First-principles data

dried amorphous SiO$_2$ with strained, exposed Si sites, 1.4 free OH/nm² and adsorbed BF$_3$, intact molecule, surface coverage 0.69 nm^-2 by ωB97M-V//r²SCAN+rVV10 (remark: the same calculation in r2SCAN+rVV10 missed its lab check; one small patch, and a learned potential made the glass; the surface is metastable, as it has a lower form; at best metastable, as a reacted form is lower in r2SCAN+rVV10) -> adsorption energy (negative if bound) -0.75 eV
interstitial N at the coincidence interface of C54 TiSi2(001) with bcc Ta(110), 1.18 nm²/solute atom, surface cells 6:15, twist θ = 10.7°, ε(Ta) = 1.6% and 0.2%, a < b < c by r2SCAN meta-GGA (remark: this method missed its lab check; an idealized interface, with no sites tried inside the Ta; the conductor would break within itself first) -> Rice-Wang change in the work of separation per solute atom (negative if embrittling) (solute on the TiSi2 fracture surface) 0.77 eV, change in the work of separation per area (solute on the TiSi2 fracture surface) 0.10 J/m²
amorphous InGaZnO4, O atom (bonded to 2 Ga and 1 Zn; 3.15 Å from the defect) at interstitial H (charge -1; as H on metal; nearest metals Ga at 1.6 Å, Zn at 1.8 Å, Zn at 2.9 Å, Zn at 3.2 Å and Zn at 3.3 Å) by r2SCAN meta-GGA (remark: not checked against measurements; a learned potential made the glass; the structure isn't a minimum in HSE06; usually not the lowest form at this charge; without the cell's charged background, about 0.2 eV higher per unit of positive charge; with the core hole its sign may differ) -> initial-state O 1s binding-energy shift (relative to its element's mean in the defect-free film) -0.32 eV, initial-state O 1s binding-energy shift (relative to the same atom without the defect) -0.04 eV
gaseous Ru(allyl)Br(CO)⁺, doublet, cation of: (allyl)bromo(carbonyl)ruthenium by ωB97X-D3(BJ) -> zero-point energy 2.226 eV
N-substituted 4H-SiC (P63mc, dopant concentration 7.6×10²⁰ cm⁻³, 1.56% of C positions), neutral dopant in a periodic supercell, quasi-cubic site with 4 Si neighbors, undoped r2SCAN lattice parameters, 3m site symmetry, without SOC by TASK on r²SCAN geometries (remark: not checked against measurements; another form is close in energy, and other methods may prefer it) -> shift on doping of the lowest level into which the conduction band edge splits -0.262 eV, spectral weight of the lowest level into which the conduction band edge splits 29 %, shift on doping of the second-lowest level into which the conduction band edge splits -0.017 eV, spectral weight of the second-lowest level into which the conduction band edge splits 66 %
Nb (space group Im-3m), Nb migration by the vacancy mechanism, path: a nearest-neighbour hop by GGA-PBEsol (remark: an unconfirmed saddle) -> migration barrier 0.41 eV
gas-phase dissociation 1-C4F8⁺ → C2F5 + C2F3⁺, parent molecule: octafluoro-1-butene by ωB97M-V//ωB97X-D3(BJ) (remark: not checked against measurements; a ground state's spin is unsure) -> dissociation energy at 0 K 4.28 eV
one substitutional platinum atom on the molybdenum sublattice 4.6 Å beneath the Mo/Si-terminated (110) facet of tetragonal-phase MoSi$_2$ by RPBE on rescaled rev-vdW-DF2 geometries (remark: the same calculation in rev-vdW-DF2 missed its lab check on pure metals) -> substitution energy (Pt taken from solid Pt, Mo returned to solid Mo) 1.85 eV